Calculated properties

## pristine AlN (10-10) facet, N atom (in C2H8NSi; bonded to 2 C and Si, and to Al of the surface) of reacted SiH3(NMe2) (split into C2H8NSi (on Al and N) and H (on Al)), coverage 1.08 per nm²
HSE06 ΔSCF on r2SCAN+rVV10 geometries results
remark: its lab check passed, but had no case like this; other products may be lower
N 1s binding energy (referenced to the vacuum level of the adsorbate-free surface, calibrated to one measured line): 404.88 eV
N 1s binding energy shift relative to the substrate peak: 3.76 eV

## Ta(NtBu)(NEt2)3 adsorbed on a free monolayer of WSe2, coverage 0.66 per nm², intact
ωB97M-V//r2SCAN+rVV10 results
remark: not checked against measurements
adsorption energy (negative if bound): -1.24 eV

## bare monoclinic WO3(001), ordered monolayer of the thiol C11H25NS (R-SH → RS* + H*, R = 11-aminoundecyl, H* on a surface anion), 1.84 molecules per nm², 1 per cell
r2SCAN+rVV10 on rev-vdW-DF2 geometries results
remark: this kind of calculation missed its lab check; such changes were mostly too negative; protons moved, so the layer isn't quite the equation's product
vacuum level shift ΔE$_{vac}$ on coating, excluding band bending: -1.63 eV

## F at the Σ9 (114)[1-10] symmetric tilt grain boundary in bcc W, interstitial, 4.69 solute atoms per nm²
r2SCAN + Landauer transport results
remark: this method missed its lab check on pure metals' clean boundaries; the solute changed the boundary's structure; may not be converged
RA_doped − RA_clean: 0.44 fΩ m²
RA product: 1.76 fΩ m²
average reflection probability R: 60.5 %
Landauer conductance per unit cross-sectional area: 0.3433 ×10¹⁵ S/m²

## Mg/Cu(111) (single adatom, B step, triangular microfacet)
transition-state theory on RPBE with r2SCAN+rVV10's prefactor results
remark: the same calculation in r2SCAN+rVV10 missed its lab check on barriers; only a scale, as the barrier is under 3 kT
per-path rate constant for hopping along the foot of the step at 400 °C: 1.6e+11 s⁻¹

## F/Mo(110) at a coverage of 21.5 atoms/nm², recoil ejection of F from the surface, kick along the outward normal to the F atom, which has 1 F-Mo bond to the surface and is outermost, 0.84 nm² cell at 0 K
r2SCAN molecular dynamics results
remark: not checked against measurements
estimated outward kinetic energy E$_k$ retained by the fluorine atom after ejection by a recoil of 5.745 eV: 0.18 eV
estimated outward kinetic energy E$_k$ retained by the fluorine atom after ejection by a recoil of 7.658 eV: 2.20 eV

## O$_2$* dissociation to 2 O* on the Rh(211) surface covered with 1.7 EtCp per nm², 1.78 nm² cell
harmonic transition-state theory on RPBE//rev-vdW-DF2 results
remark: any barrier to entering the layer is left out
log10 γ (reaction probability per gas-phase collision with the surface, no blocking by the layer, 300 °C): 0.0

## a-In-Ga-O (cation ratio In:Ga = 1:1), O atom (bonded to 4 In at 2.07 to 2.25 Å), defect-free, quenched sample 8
HSE06 on r2SCAN geometries results
remark: such values missed their lab check; a learned potential made the glass; the sign means little, as η is near 1
¹⁷O quadrupole coupling constant (C_Q): -2.78 MHz

## orthorhombic ZrSi$_2$ (zirconium disilicide) (Cmcm, no. 63), Re$_\text{Si}$ center, the lowest of the inequivalent sites
RPBE on r2SCAN geometries results
remark: not checked against measurements
defect formation energy of dissolved Re, chemical potentials fixed by bulk Re and bulk Si: 2.14 eV

## cubic CoSi$_2$ (cobalt disilicide) (Fm-3m, no. 225), O bound to the Si vacancy, O next to 1 Si and 2 Co
RPBE on rescaled r2SCAN geometries results
remark: not checked against measurements
interstitial O–vacancy binding energy without zero-point correction (positive = attractive): 0.48 eV
E$_b$(O–vacancy) for interstitial O (positive = bound, incl. r²SCAN ZPE): 0.47 eV

## orthorhombic Mo$_2$C (dimolybdenum carbide) (Pbcn, no. 60), vacancy-mediated migration of Ca, on Mo's site, paired with a vacancy of Mo, axes a < c < b, rich limits set by the pure elements or spontaneous vacancies, ignoring other compounds
RPBE on r2SCAN geometries results
remark: the same calculation in r2SCAN missed its lab check; diffusion in real samples may be far faster
Mo-rich activation energy for diffusion via equilibrium vacancies: 4.85 eV
C-rich activation energy for diffusion via equilibrium vacancies: 4.57 eV

## cubic NiAl (nickel monoaluminide) (Pm-3m, no. 221), randomly distributed Ag_Al substitutional defects, 6.1 per 100 lattice sites, or 12% of the Al sites, atoms at rest, averaged over directions
LDA + Kubo-Greenwood on PBEsol geometries results
electrical resistivity in the T → 0 limit: 10.1 micro-ohm cm
specific residual resistivity of the defects ρ$_0$/c: 1.6 μΩ cm per % of sites